DFT results

Within GAM, orthorhombic Ir$_5$Rh(110) (space group Amm2) (t$_{film}$ = 5.8 Å) is found to have a work function of 4.87 eV.
orthorhombic Ag$_2$BaS$_4$V(010) (space group I222) (t$_{film}$ = 10.5 Å) was studied in EV93, where its work function equals 4.40 eV.
Within r²SCAN, the (11-20) surface of HfTaB4 (space group P6/mmm) (6.2 Å film) is found to have a work function of 4.70 eV.
tetragonal Al$_2$IrRu$_3$Ta$_2$(110) (space group P4mm) (t$_{film}$ = 10.8 Å) was studied in GGA-PBEsol, where its work function equals 4.71 eV.
Within r2SCAN+D3(BJ)-ATM+SOC, tetragonal Mg$_3$Sr$_4$(110) (space group I4/mmm) (t$_{film}$ = 8.6 Å) is found to have a work function of 2.69 eV.
hexagonal NiSnY(10$\bar{1}$0) (space group P$\bar{6}$2m) (t$_{film}$ = 18.7 Å) was studied in r2SCAN+rVV10, where its work function equals 3.37 eV.
Within r²SCAN, the (11-20) surface of CoCu2 (space group P-6m2) (7.4 Å film) is found to have a work function of 4.44 eV.
monoclinic NiPtZn$_3$(001) (space group C2/c) (t$_{film}$ = 8.6 Å) was studied in SG4, where its work function equals 4.72 eV.